formula; case; method; remark; Φ_n(top interface) − Φ_n(stoichiometric top interface) [eV]
Ru/o-HfO2/Ru stack in short circuit ((111)-oriented Pca2_1 film, (0001)-oriented metal); 6 cation planes thick, hcp Ru strained to fit the film, abrupt single-domain model, polarization counted from cubic fluorite, with 1 O added for each outermost cation at its top interface, polarized away from the top interface; PBEsol on r2SCAN+rVV10 geometries; not checked against measurements; 0.75
wurtzite-phase Al0.67Sc0.33N(0001) layer between two platinum (111) contacts held at the same potential; 8 cation planes thick, ordered alloy with zigzag chains of the rarer cation, fcc Pt strained to fit the film, abrupt single-domain model, with 1 N removed and 1 O added for each outermost cation at its top interface, polarized away from the top interface; TASK on r2SCAN+rVV10 geometries; not checked against measurements; -0.09
wurtzite-phase AlN(0001) layer between two platinum (111) contacts held at the same potential; 8 cation planes thick, fcc Pt strained to fit the film, abrupt single-domain model, with 1/3 H added for each outermost cation at its top interface, polarized away from the top interface; RPBE on r2SCAN+rVV10 geometries; "not checked against measurements; an electrode reconstructed; an electrode reconstructed in the reference capacitor"; -0.11
metal-ferroelectric-metal stack of (001)-oriented Pca2_1 Hf0.5Zr0.5O2 and Si-terminated CoSi2(001) at zero bias; 8 cation planes thick, ordered alloy, fluorite-type CoSi2 strained to fit the film, abrupt single-domain model, polarization counted from cubic fluorite, with 1/2 F added for each outermost cation at its top interface, polarized toward the top interface; r2SCAN+rVV10; "not checked against measurements; the electrode is strained by up to 5.1%"; 0.01
short-circuited Ir(111)/Hf0.5Zr0.5O2(111)/Ir(111) capacitor with the film in the ferroelectric Pca2_1 phase; 6 cation planes thick, ordered alloy, fcc Ir strained to fit the film, abrupt single-domain model, polarization counted from cubic fluorite, with 1/2 F added for each outermost cation at its top interface, polarized away from the top interface; TASK on r2SCAN+rVV10 geometries; not checked against measurements; 0.23
tetragonal BaTiO3(001) thin film (space group P4mm) with platinum (001) top and bottom electrodes shorted together; 17 cation planes (TiO2 termination), fcc Pt in-plane strained to match the film, abrupt single-domain, top-side terminal cations entirely replaced by Nb, P up with the top interface on its head side; RPBE on r2SCAN+rVV10 geometries; "not checked against measurements; carriers spilled into the film in r2SCAN+rVV10, so barriers and fields reflect a pinned band edge, not the interface in the reference capacitor"; 0.84
short-circuited Pt(111)/Hf0.5Zr0.5O2(111)/Pt(111) capacitor with the film in the ferroelectric Pca2_1 phase; 6 cation planes thick, ordered alloy, fcc Pt strained to fit the film, abrupt single-domain model, polarization counted from cubic fluorite, with Si in place of all the outermost cations at its top interface, polarized toward the top interface; r2SCAN+rVV10; "not checked against measurements; an electrode reconstructed; rough, as the potential in the film isn't linear; an electrode reconstructed in the reference capacitor"; -0.58
a shorted capacitor of polar (Pca21) HfO2 (001) between W(110) electrodes; 8 cation planes thick, bcc W strained to fit the film, abrupt single-domain model, polarization counted from cubic fluorite, with 1 O added for each outermost cation at its top interface, polarized away from the top interface; RPBE on r2SCAN+rVV10 geometries; not checked against measurements; 0.21
(0001)-oriented wurtzite-type Al0.67Sc0.33N between Ru(0001) electrodes at zero bias; 8 cation planes thick, ordered alloy with zigzag chains of the rarer cation, hcp Ru strained to fit the film, abrupt single-domain model, with 1 N added for each outermost cation at its top interface, polarized away from the top interface; RPBE on r2SCAN+rVV10 geometries; not checked against measurements; 0.94
ferroelectric Pca2_1 Hf0.5Zr0.5O2(001) film sandwiched between O-terminated IrO2(100) electrodes under short-circuit conditions; 8 cation planes thick, ordered alloy, rutile IrO2 strained to fit the film, abrupt single-domain model, polarization counted from cubic fluorite, with 1/2 O added and 1/2 H added for each outermost cation at its top interface, polarized toward the top interface; RPBE on r2SCAN+rVV10 geometries; "not checked against measurements; sensitive to spin; the reference film became distorted at an interface"; 1.81
short-circuited Rh(111)/Hf0.5Zr0.5O2(111)/Rh(111) capacitor with the film in the ferroelectric Pca2_1 phase; 6 cation planes thick, ordered alloy, fcc Rh strained to fit the film, abrupt single-domain model, polarization counted from cubic fluorite, with 1/2 F added for each outermost cation at its top interface, polarized away from the top interface; TASK on r2SCAN+rVV10 geometries; not checked against measurements; 0.02